Calculated properties

formula	symmetry	functional	particle elongation (Gibbs–Wulff construction)	flatness of the Wulff construction	fraction of the Wulff shape covered by the predominant {hkl} family [%]	weighted surface energy of the Wulff shape [J/m2]	formation energy E_f of 5 nm NPs [eV/atom]	Wadell sphericity of the Wulff polyhedron
ordered Hf0.5Zr2.5C2	C2/m	r2SCAN	1.09	1.12	51	1.68	-0.597	0.84
Ti4GaC3 MAX phase	-	r2SCAN	1.15	1	42.6	2.27	-0.717	0.90